Formula	Symmetry	System	Method	Average nearest-neighbor distance [Å]	Mean distance between the magnesium site and the 12 closest atoms [Å]
hexagonal MgSn3	P63/mmc, No. 194	constrained to the ZnSn3 lattice	DFT-PBEsol	3.186	3.223